First-principles data

Compound  Space group  Case  Functional  Remark  Result
Sn3S4Se2  C2/m, no. 12  freestanding sheet, 2 layers  DFT (LDA)  doubtful  effective mass of electrons 0.33 m₀
La-Pd-Zn compound La2Pd3Zn6  P-62m, no. 189  -  HISS  -  computed VBM–CBM gap 0.00 eV
NaAu3Co4O8  Imm2  -  DFT-PBEsol  -  atomic volume 10.8 Å³ per atom
lanthanum tin antimonide La4SnSb2  I-42d, no. 122  neutral Sn_Sb center, 28-atom cell  DFT-r2SCAN  -  D(E) averaged from about 0.4 eV below to about 0.4 eV above EF 0.841 states/eV per atom
niobium molybdenum rhenium sulfide NbMo2ReS8  Pmm2, no. 25  F_S center (next to 1 Mo and 2 Nb), 1 in 16  rVV10  -  D(E) averaged from about 0.4 eV below to about 0.4 eV above EF 0.369 states/eV per atom
Zr-In compound Zr5In3  -  thin (110)-oriented layer, about 8 Å thick ({101} on the underlying tetragonal axes), with Sn for the outermost In  DFT-PBEsol  -  computed VBM–CBM gap 0.00 eV
Ti-Nb-Mo-Al compound TiNbMo2Al12  I4/mmm, no. 139  -  DFT-r2SCAN  -  D(E) averaged from about 0.4 eV below to about 0.4 eV above EF 0.334 states/eV per atom
BaSrLa2Ti4O12  I4/mmm, no. 139  -  MS1  doubtful: it includes the strain energy of another functional's geometry  E_form -3.36 eV/atom
cesium lithium manganese telluride CsLiMnTe2  I-4m2, no. 119  neutral V_Mn center, 45-atom cell  AM05  not the ground state  net spin magnetic moment per cell 38 μB; highest spin magnetic moment among all atomic sites 4.532 μB
Mg-Sc-Ir-Ni compound MgScIrNi  F-43m, no. 216  -  PET-OMat-S (machine-learned potential)  -  polycrystalline shear modulus in the Voigt-Reuss-Hill approximation 47.85 GPa; polycrystalline Young's modulus (Hill) 127.4 GPa; single-crystal elastic constant C11 159.2 GPa; single-crystal elastic constant C12 108.9 GPa; single-crystal elastic constant C44 73.54 GPa; νH 0.331
chromium iron antimonide CrFeSb4  P2/m, no. 10  (110)-oriented surface, 11.1 Å film  DFT-PBEsol  -  magnetization M 0.51 μ_B/atom
Ruddlesden-Popper barium orthostannate  I4/mmm, no. 139  Cd_Sn center, 1 in 5  DFT (LDA)  -  net spin magnetic moment per cell 1.999 μB; highest spin magnetic moment among all atomic sites 0.244 μB